Computed values

Within RPBE//r2SCAN+rVV10, the reaction Ga(C2H5)3(g) → Ga(C2H5)2* + C2H5* (dissociative adsorption; Ga(C2H5)2 goes to the As atom and C2H5 to the Al atom) at two bonded surface atoms (bare Al and bare As) on clean AlAs (110) (surface cell area 1.36 nm²) (remark: not checked against measurements) is found to have an E_ads of the unreacted molecule (negative = bound) of 0.04 eV and a ΔE_rxn from the separated reactants to the product of -0.34 eV.
Within DFT (r2SCAN), an O atom (bonded to 4 Zn; 3.46 Å from the defect) at interstitial H (charge -1; as a hydroxyl; nearest metals Zn at 2.2 Å, Zn at 2.3 Å, Zn at 2.3 Å, Zn at 2.4 Å and Zn at 2.5 Å) in amorphous Ga-Zn oxide (Ga:Zn = 1:5) (remark: such values missed their lab check; a learned potential made the glass; it may ionize in a larger cell; metals trap two of the electrons, and in HSE06 such forms are almost never as stable as charge +1) is found to have a ¹⁷O NMR quadrupolar coupling parameter C_Q of 4.04 MHz and an asymmetry η_Q of the quadrupole coupling tensor of 0.70.
Diffusion of interstitial silver in anatase (TiO2) (path: the lowest for long-range travel, charge +1) was studied in DFT-PBEsol (remark: not checked against measurements), where its lowest eigenvalue of the saddle-point elastic dipole tensor relative to the orientation-averaged ground state (positive for lattice expansion) equals -4.7 eV, its intermediate principal value of the saddle-point elastic dipole tensor relative to the orientation-averaged ground state (positive = expansive) equals 6.7 eV and its largest principal value of the saddle-point elastic dipole tensor relative to the orientationally averaged ground-state dipole tensor (positive for lattice expansion) equals 13.2 eV.
Within RPBE ΔSCF on r2SCAN+rVV10 geometries, a C atom (bonded to H and 2 C, and to Pt of the surface; one of 3 alike) of intact adsorbed pyridine on pristine Pt(111) (coverage 0.94 × 10¹⁴ cm⁻²) (remark: not checked against measurements) is found to have a core-level C 1s binding-energy shift (relative to C bonded to H and 2 C in gaseous pyridine, a mean over 3 such atoms, after adding the adsorbate-free surface's work function) of -0.84 eV.
interstitial hydrogen in low-density amorphous InGaZnO4 (4.75 g/cm³) (S1 (168-atom structural model)) was studied in r2SCAN + transition-state theory (remark: a learned potential made the glass; not checked against measurements), where its D_H/D_D at 100 °C equals 1.9, its D_H/D_D at 200 °C equals 1.9, its D_H/D_D at 300 °C equals 1.8 and its D_H/D_D at 400 °C equals 1.7.
An O atom (of a hydroxyl; neighbours Ga at 1.89 Å (which has 5 O), Ga at 1.90 Å (5 O); H at 1.004 Å; 1.0 Å from the defect) at interstitial H (charge +1; as a hydroxyl; nearest metals Zn at 2.4 Å, Ga at 2.6 Å, Ga at 2.6 Å, Zn at 2.8 Å and Zn at 2.8 Å) in amorphous Ga-Zn oxide (Ga:Zn = 5:1) (1 eV broadening, energy scale calibrated to ZnO's measured peak) was studied in r2SCAN with half a core hole (remark: such values missed their lab check; a learned potential made the glass), where its X-ray absorption onset E_onset at the O K edge (0.25 Mb criterion) equals 534.31 eV, its O K-edge XAS intensity-weighted average energy (IWAE, 528–548 eV) equals 540.92 eV, its position of the 1st of 3 absorption peaks at the O K edge equals 537.5 eV, its absorption peak position E_peak at the O K edge (peak 2 of 3) equals 540.8 eV and its O K-edge absorption peak energy (3rd of 3 peaks) equals 542.7 eV.
The nitrogen interstitial in 3C-SiC (charge state +1, 2 unpaired electrons, free-carrier scattering neglected, defect concentration 1 × 10²⁰ cm⁻³) was studied in r2SCAN + T-matrix and Boltzmann transport (remark: this method missed its lab check on dopants that give free carriers; the defect's scattering is probably a little low; leaves out scattering by the defect's spin or reorientation; may not be converged in the phonon mesh), where its lattice thermal conductivity (T = 300 K, boundary mean free path Λ_b = 20 nm) equals 31.0 W m⁻¹ K⁻¹, its lattice thermal conductivity (T = 300 K, boundary mean free path Λ_b = 100 nm) equals 70.2 W m⁻¹ K⁻¹ and its lattice thermal conductivity (T = 300 K, boundary mean free path Λ_b = 1000 nm) equals 129 W m⁻¹ K⁻¹.
The band of the symmetric Hf-C stretch of CH bonded to two C and Hf (mixed with the skeletal bend at Hf bonded to five C and three O; one mode per cell) at the reacting site before the step O-Hf(C5H5)(OH)2* + H2O → O-Hf(OH)3* + CpH (earlier: HfCp(NMe2)3 binds at O-H and loses NMe2 as HNMe2, then H2O replaces the grafted group's NMe2 with OH, releasing HNMe2 (twice)) on α-cristobalite SiO2(101) with 4.9 single silanols per nm² (1.6 nm² cell) was studied in rev-vdW-DF2 (remark: such values missed their lab check in r2SCAN+rVV10; less sure, as it couples to atoms that were held), where its harmonic frequency ω equals 293 cm⁻¹.
Within r2SCAN+rVV10 with PBEsol's Born charges and ε∞, a periodic (111) heterostructure of alternating CaTiO3 and CaHfO3 perovskite layers (2 and 2 cation planes in turn, stress-free, space group Pc, pseudocubic axes a ≤ b ≤ c, single domain at 0 K and fixed strain) (remark: this method missed its lab check; r2SCAN+rVV10 overestimates undoped CaTiO3's permittivity) is found to have a minimum principal static relative permittivity of 51.8, a principal static dielectric constant ε_2 (ε_1 ≤ ε_2 ≤ ε_3) of 68.8 and a largest principal component of the total (electronic + ionic) static dielectric tensor of 74.1.
Within PBEsol at r2SCAN's lattice, La on Hf's site next to N on O's site in HfO2 in Pca21 (charge +1, at a 3-fold site of O, C1 symmetry, local vibrational mode: the only one, mainly a stretch of O-N) (remark: its lab check passed, but had no case like this) is found to have a harmonic frequency ω of 1011 cm⁻¹.
Within PBE0-D3(BJ) on r2SCAN+rVV10 geometries, the reaction Ti-O + H2 → Ti-H + H-O of one molecule with one Ti-O bond in a-SrTiO3 (at one 1.79 Å bond chosen for a low-energy saddle point, where the Ti under attack has 5 O neighbours and the leaving O has 1 Ti and 3 Sr, its other bonds lying at 108°, 119° and 131° to this one) (remark: barely checked against measurements; a learned potential made the glass; other bonds change too; probably about 0.2 eV too low, to judge by coupled cluster on molecules; the search is unsure in glasses with a metal; reducing the cations instead may be far more favourable; includes the molecule's move from another atom, where it may react more easily; the attacked bond doesn't fully break) is found to have an activation energy E_a from the lowest-energy pre-reaction state at the bond of 0.41 eV.
gaseous Cu(acac)(NCMe) (name: (acetonitrile)(acetylacetonato)copper) was studied in PBE0-D3(BJ)//ωB97X-D3(BJ) (remark: not checked against measurements), where its VDE of the anion after isomerisation equals 1.97 eV.